Computed values

Crystal; Space group; Theory; Remark; Result
ScYNa₂Se₄; P2/m; r2SCAN; -; direction-averaged hole mass mh (harmonic mean) 0.439 mₑ
BSeF; R3m; LDA; -; "direction-averaged hole mass mh (harmonic mean) 0.334 mₑ; Hill shear modulus 29.25 GPa; E_Hill 72.03 GPa; C11 179.5 GPa; C12 30.10 GPa"
Sn₂NiOsNb₂; I4̄2d; r2SCAN; -; direction-averaged hole mass mh (harmonic mean) 0.393 mₑ
ZnBa₂O₂Cl₂; C2/m; HISS+SOC; doubtful; direction-averaged hole mass mh (harmonic mean) 2.902 mₑ
Ba₄P₂ClBr; P2/m; r2SCAN; doubtful; direction-averaged hole mass mh (harmonic mean) 1.680 mₑ
AlGaB₂N₄; Cm; WC; -; direction-averaged hole mass mh (harmonic mean) 0.808 mₑ
Al₂InScN₄; R3m; vdW-DF-cx; -; direction-averaged hole mass mh (harmonic mean) 0.683 mₑ
Hg₂Be₂SeS₃; Pm; PBEsol; -; "direction-averaged hole mass mh (harmonic mean) 0.364 mₑ; Hill shear modulus 30.22 GPa; E_Hill 79.49 GPa; maximum zone-centre phonon frequency ω_max of the modelled cell 578.2 cm-1; Poisson's ratio (Hill) 0.315; longitudinal acoustic velocity (polycrystalline average) 4.229 km s⁻¹"
AgBa₂AsO₆; I4/m; HSE06; doubtful; direction-averaged hole mass mh (harmonic mean) 1.883 mₑ
KHI₂; I4/mcm; PBEsol+D3(BJ); -; direction-averaged hole mass mh (harmonic mean) 0.653 mₑ
Hg6Se5S; C2; LDA; -; "direction-averaged hole mass mh (harmonic mean) 0.864 mₑ; alloy formation enthalpy from the P3221 parent compounds HgSe and HgS 2.431 meV/atom"
In₂ZnTe₂Se₂; C2; r2SCAN; -; direction-averaged hole mass mh (harmonic mean) 0.248 mₑ
Hg₂Mg₄Te₃S₃; P1; r2SCAN; -; "direction-averaged hole mass mh (harmonic mean) 0.462 mₑ; maximum zone-centre phonon frequency ω_max of the modelled cell 354.3 cm-1; alloy formation enthalpy from the Cc parent compounds Mg₂HgTe₃ and Mg₂HgS₃ 47.88 meV/atom"
Ga2SeTe2; Imm2; LDA; doubtful; direction-averaged hole mass mh (harmonic mean) 0.255 mₑ
BaKAs; F4̄3m; WC; doubtful; direction-averaged hole mass mh (harmonic mean) 1.186 mₑ
La₂CdSiO₆; R3̄; r2SCAN; doubtful; direction-averaged hole mass mh (harmonic mean) 2.035 mₑ